Simulation summary

According to HSE06 ΔSCF on r²SCAN geometries, a defect pair of nitrogen replacing sulfur and the hydrogen interstitial in tungstenite (WS2) in P63/mmc, no. 194 (2H polytype, at the measured lattice, charge 0, atom: S with 3 W at 2.40 to 2.42 Å, 3.1 Å from the defect) (remark: such values missed their lab check, which had only other elements) has a S 2p BE shift vs. pristine crystal of -0.04 eV.

According to HSE06 ΔSCF on r²SCAN geometries, sulfur replacing silicon in 4H-SiC (4H polytype, charge 0, on the Si site with 4 C at 1.88 to 1.89 Å, atom: S with 3 C at 1.80 to 1.81 Å, part of the defect) (remark: such values missed their lab check, which had only other elements) has a S 2p core-level binding energy shift relative to substitutional S on the C site in charge state +2 of -0.09 eV.

According to PBEsol ΔSCF on r²SCAN geometries, a defect pair of sulfur replacing oxygen and a vacancy on the zinc sublattice in wurtzite ZnO (charge 0, atom: S with 1 O at 1.76 Å and 2 Zn at 2.36 Å, part of the defect) (remark: such values missed their lab check, which had only other elements) has a S 2p core-level binding energy shift relative to substitutional S on the O site in charge state 0 of 1.39 eV.

According to HSE06 ΔSCF on r²SCAN geometries, Ge on Si's site next to S on O's site in α-quartz SiO2 in P3221 (charge 0, atom: S with 1 Si at 2.08 Å and 1 Ge at 2.14 Å, part of the defect) (remark: such values missed their lab check, which had only other elements) has a S 2p core-level binding energy shift relative to substitutional S on the O site in charge state 0 of 0.34 eV.

At the PBEsol ΔSCF on r²SCAN geometries level, tantalum replacing molybdenum in 2H-MoS2 in P63/mmc, no. 194 (2H polytype, at the measured lattice, charge -1, atom: S with 2 Mo at 2.41 Å and 1 Ta at 2.44 Å, 2.4 Å from the defect) (remark: such values missed their lab check, which had only other elements) shows a S 2p BE shift vs. pristine crystal of -0.60 eV.

According to HSE06 ΔSCF on r²SCAN geometries, a defect pair of a substitutional germanium dopant and a substitutional sulfur dopant in c-Si (charge +2, atom: S with 3 Si at 2.39 to 2.40 Å and 1 Ge at 2.59 Å, part of the defect) (remark: such values missed their lab check, which had only other elements; one k-point can split like atoms by about 0.3 eV; less sure, as charge may have moved towards the hole) has a S 2p core-level binding energy shift relative to substitutional S on the Si site in charge state 0 of 1.34 eV.

According to r²SCAN ΔSCF, S on Ge's site next to interstitial O in diamond-cubic Ge in Fd-3m (at the measured lattice, charge +2, atom: S with 4 Ge at 2.40 to 2.57 Å and 1 O at 2.81 Å, part of the defect) (remark: such values missed their lab check, which had only other elements; one k-point can split like atoms by about 0.3 eV; less sure, as charge may have moved towards the hole) has a S 2p core-level binding energy shift relative to substitutional S on the Ge site in charge state 0 of 1.05 eV and a final-state relaxation contribution to the S 2p BE shift (reference: S on the Ge sublattice at charge 0) of -0.12 eV.

At the HSE06 ΔSCF on HSE06+D3(BJ) geometries level, an S atom (bonded to 3 Mo at 2.39 Å; 1.6 Å into the monolayer MoS2 from the interface) in a stack of amorphous Al2O3 on monolayer MoS2 (remark: atoms' shifts narrowly missed their lab check; one small model of the interface) shows a core-level S 2p binding-energy shift (relative to the mean line inside the monolayer MoS2) of 0.01 eV.

According to r²SCAN ΔSCF, a substitutional sulfur dopant in cubic diamond (C) (charge 0, atom: S with 4 C at 1.71 to 1.74 Å, part of the defect) (remark: such values missed their lab check, which had only other elements) has a S 2p core-level binding energy shift relative to substitutional S on the C site in charge state +2 of -5.10 eV, an initial-state S 2p binding-energy shift with respect to the S_C defect with charge +2 of -4.97 eV and a final-state relaxation contribution to the S 2p BE shift (reference: S on the C sublattice at charge +2) of -0.13 eV.

According to HSE06 ΔSCF on r²SCAN geometries, S on N's site next to a vacancy of N in wurtzite GaN in P63mc (charge 0, atom: S with 4 Ga at 2.26 to 2.40 Å, part of the defect) (remark: such values missed their lab check, which had only other elements) has a S 2p core-level binding energy shift relative to substitutional S on the N site in charge state +1 of -0.48 eV.

At the r²SCAN ΔSCF level, a defect pair of carbon replacing oxygen and sulfur replacing oxygen in monoclinic HfO2 (charge 0, on the O site with 3 Hf at 2.04 to 2.14 Å and the O site with 4 Hf at 2.14 to 2.25 Å, atom: S with 1 C at 1.82 Å and 6 Hf at 2.51 to 3.04 Å, part of the defect) (remark: such values missed their lab check, which had only other elements) shows a S 2p core-level binding energy shift relative to substitutional S on the O site in charge state 0 of 1.63 eV, an initial-state S 2p binding-energy shift with respect to the S_O defect with charge 0 of 1.76 eV and a final-state relaxation contribution to the S 2p BE shift (reference: S on the O sublattice at charge 0) of -0.13 eV.